First-principles data

With transition-state theory on optB88-vdW//r²SCAN+rVV10, we obtain for trimethylindium adsorbed on a full inhibitor layer of butanethiol (bound by BuSH → C4H9S* + ½ H2; 5.6 per nm²), less one molecule per cell, on bare TiN(100) (1.78 nm² cell, gas at 10 Pa) (remark: not checked against measurements; its electronic state is in doubt; the reference layer relaxed to a lower form; with estimated vibrations) a log10 of the equilibrium fractional coverage by the intact molecule, ignoring reactions (250 °C) of -7.7.